First-principles data

- orthorhombic barium strontium zinc selenide (BaSrZnSe₃) [Pnma, #62]: r2SCAN+rVV10 volume per atom 27.9 Å³ per atom
- orthorhombic copper ruthenium fluoride (CuRuF₇) [Imma, #74]: r2SCAN shifted to the HSE06 gap na(589 nm) 1.77, nb(589 nm) 1.84, c-axis refractive index at 589 nm 1.78